Calculated properties

compound  space group  case  functional  remark  result  experimental value
C15 ZrFe2  Fd-3m  -  revPBE  -  magnetic moment 1.06 μ_B/atom  saturation moment per atom 1.03 μB (MgCu2 type)
Al2NP  P3m1  -  DFT (PBE)  -  formation energy -0.68 eV per atom  -
trigonal Zn$_5$HgS$_6$  P3m1, trigonal  -  PBE0@PBE  -  calculated energy band gap 2.65 eV  -
cubic RbSe$_4$I  F$\bar{4}$3m, cubic  -  r2SCAN meta-GGA  -  mean density of states in a window of roughly ±0.2 eV centred on E$_F$ 1.648 states/eV per atom  -
monoclinic SnSi$_4$  Cm, monoclinic  -1.2% biaxial strain in the (001) plane  MACE-MPA-0 (machine-learned potential)  -  energy relative to the unstrained structure 3.108 meV atom⁻¹; mean in-plane stress σ$_∥$ (positive = tensile) -1.775 GPa  -
trigonal FeCoNi  P3m1, trigonal  -  MEAM (force field)  -  elastic constant C$_{44}$ 65.68 GPa  -
monoclinic Si$_2$GeO$_6$  C2, monoclinic  +0.8% biaxial strain in the (010) plane  rigid-ion Morse (force field)  -  energy relative to the unstrained structure 0.477 meV atom⁻¹; mean in-plane stress σ$_∥$ (positive = tensile) 0.681 GPa  -
LaYTa2O8  P2  +4.5% shear strain between [010] and [100]  HSE06@PBE  -  calculated smallest direct gap 6.105 eV  -
tetragonal NaLiSe  P4/nmm, tetragonal  -  DFT (PBEsol)  -  softest optical mode frequency at q = 0 (negative if unstable) 103.8 1/cm; average high-frequency dielectric constant 4.200; n$_∞$ (orientational average) 2.050; birefringence Δn (n$_e$ − n$_o$) -0.005  -
IrCu  R-3m  -  r2SCAN meta-GGA  doubtful: it includes the strain energy of another functional's geometry  formation energy 0.09 eV per atom  -
PbCd5Se6  P3m1  -  revPBE  doubtful  harmonic average of the effective mass of holes over crystal directions 2.724 m₀  -
AuCu7O4  C2/m  -  DFT (PBE)  -  volume 14.1 Å³/atom  -